Calculated properties

When the (110) surface of SnCo2Ti (P4/mmm) (thickness t = 8.7 Å) is calculated with v2-sregTM, the DOS near EF (about ±0.2 eV) is 0.550 states/eV per atom and the spin polarization around the Fermi energy is 22.22 %.

When InNi2Zr2 (Cmmm) is calculated with PBEsol, the DOS near EF (about ±0.2 eV) is 0.713 states/eV per atom.

We ran HSE06 on the (101) surface of RhLaSb2 (P4/nmm) (thickness t = 12.0 Å) and found that its DOS near EF (about ±0.2 eV) is 0.391 states/eV per atom.

When the (100) surface of CuPd2Hf (I4/mmm) (thickness t = 5.9 Å) is calculated with PBEsol, the DOS near EF (about ±0.2 eV) is 1.029 states/eV per atom.